crystal & symmetry & theory & remark & E_mix (ref. YIr3B2 and YIr3Al2, both P6/mmm) [meV atom⁻¹] \\
\hline
YIr3AlB & P63/mmc & rSCAN & doubtful: it includes the strain energy of another functional's geometry & 182.4 \\